First-principles data

* NaErPoTe (space group No. 166): DFT (PBEsol) (remark: not the ground state) enthalpy of formation -1.10 eV atom⁻¹
* ZrTiSi2O8 (space group No. 119): DFT (r2SCAN) lattice thermal conductivity (κ_xx + κ_yy + κ_zz)/3 at room temperature 10.18 W/(m·K), lattice thermal conductivity perpendicular to the c axis at room temperature 10.05 W/(m·K), c-axis κ_lat at room temperature 10.44 W/(m·K), orientation-averaged phonon thermal conductivity at room temperature for isotopically pure material 10.26 W/(m·K)
* Ti5Cu (space group No. 65): SOGGA average volume per atom 15.7 Å³/atom
* Na2AcLuSe4 (space group P2/m): DFT (r2SCAN) (remark: doubtful) CBM effective mass 0.50 m_0